Calculated properties

KLiTiSe3 in C2/c, #15
functional: r2SCAN+rVV10
formation energy: -1.40 eV/atom

Ba2HfTcO6 in Fm-3m
functional: r2SCAN meta-GGA
formation energy: -3.04 eV/atom

Y2Ni4AsP3 in P-4m2
functional: r2SCAN meta-GGA
formation energy: -0.99 eV/atom

BaEuGa4O8 in Imm2, #44
functional: r2SCAN meta-GGA
formation energy: -2.45 eV/atom

Ca2Pd2Hg in Immm, #71
functional: r2SCAN meta-GGA
formation energy: -0.70 eV/atom

CeCrBO5 in C2/c
functional: r2SCAN+U
formation energy: -2.92 eV/atom

YPt2AlSi in P4/nmm, #129
functional: r2SCAN meta-GGA
formation energy: -1.22 eV/atom

Ti2Mn3Ge in P63/mmc, #194
functional: r2SCAN meta-GGA
formation energy: -0.29 eV/atom